First-principles data

elementary step Rh(CH2CHCH2)(CO)2* + O* → Rh(CH2CHCH)(CO)2* + OH* on Rh(111) / harmonic transition-state theory on rev-vdW-DF2 (remark: this method missed its lab check on barriers; a ligand is bound by another atom than usual) / log10 of the reverse reaction rate per site in s⁻¹ at unit coverages and 300 °C: 2.2